Computed values

4H-SiC, Au_Si, 4H polytype, charge 0, spin 3/2, on the hexagonal site of Si, about C3v symmetry, nucleus: C with 3 Si at 1.85 Å and 1 Au at 2.13 Å, 2.13 Å from the atom with the most spin by PBEsol on HSE06 geometries -> isotropic HFCC for ¹³C 10.3 MHz, dipolar part of the ¹³C hyperfine interaction, (A∥ − A_iso)/2 8.51 MHz, Voronoi spin population of the atom 0.330 electrons
AlH2(iPr-amd) adsorbed on Al-terminated Ni2Al3(10-11), iPr-amd: N,N'-diisopropylacetamidinate by detailed balance with unit sticking on optB88-vdW//rev-vdW-DF2 (remark: the same calculation in rev-vdW-DF2 missed its lab check on binding energies) -> lg(k_des/s⁻¹) at T = 200 °C -2.8, lg(k_des/s⁻¹) at T = 300 °C 1.3, lg(k_des/s⁻¹) at T = 400 °C 4.2
antipolar Pbca-Hf0.5Zr0.5O2 with 6.25% of the host cations replaced by erbium and 1.56% of the oxygen sites left vacant to compensate, clamped to the polar phase's (111) plane at -2% biaxial strain, in its own lowest orientation, one quasi-random Hf15Zr15Er2O63 cell by HSE06 on r²SCAN+rVV10 geometries (remark: not checked against measurements; 4f levels left out) -> highest occupied state relative to that of the polar Pca2_1 film (anion alignment) -0.10 eV, CBM relative to the polar Pca21 film's CBM, anion-aligned -0.05 eV
cubic Y2O3, Si_Y-N_O associate, charge +4, C1 symmetry, local vibrational mode: the 3rd highest of 6 by RPBE at r²SCAN's lattice (remark: its lab check passed, but had no case like this) -> harm. freq. 849 cm⁻¹
amorphous Ga-Zn mixed oxide with a molar Ga-to-Zn ratio of 2:1, Ga atom (bonded to 5 O; 4.00 Å from the defect) at interstitial H (charge -1; as a hydroxyl; nearest metals Ga at 2.4 Å, Zn at 2.7 Å, Ga at 2.7 Å, Ga at 3.0 Å and Zn at 3.1 Å) by r2SCAN (remark: such values missed their lab check; a learned potential made the glass; metals trap two of the electrons) -> ⁷¹Ga NMR quadrupolar coupling parameter C_Q 28.9 MHz, ηQ 0.39
GaN, Li_Ga-Al_Ga associate, net spin 1 μB at charge -1 and 0 μB at charge -2 by r2SCAN (remark: such barriers missed their lab check, and real ones can be far lower) -> height of the crossing point above the initial-state minimum in the configuration coordinate diagram, electron capture at q = -1 0.35 eV
MgZn3Se4 (P-43m, cubic), Mo_i, an ordered alloy by r²SCAN with HSE06 band edges (remark: a lower state may be missing; less sure for a partly filled d or f shell; the host's gap may be too narrow) -> E(2+/1+) - E_VBM 1.47 eV, E_CBM - E(2+/1+) 1.17 eV, E(1+/0) - E_VBM 2.23 eV, E_CBM - E(1+/0) 0.41 eV
W at the Hf site near the interface of a-HfO2 on ML WSe2, 3.4 Å into the amorphous HfO2 from interface 1, at a site bonded to 6 O by HSE06+D3(BJ) (remark: one site in one model; one charge is only metastable; this method missed its lab check) -> Franck–Condon level for the -1 → 0 charge change, measured up from the VBM of monolayer WSe2 0.89 eV, relaxation energy after the vertical transition from charge -1 to 0 1.15 eV, ΔQ (0/-1) 5.4 amu^½ Å